monoclinic K₆Hg₃O (space group No. 12) (pressure: 1 GPa) was studied in optPBE-vdW, where its volume equals 35.1 Å³ per atom. Ba4GeAs (space group P4/mmm) was studied in GGA-PBEsol, where its volume equals 39.6 Å³ per atom.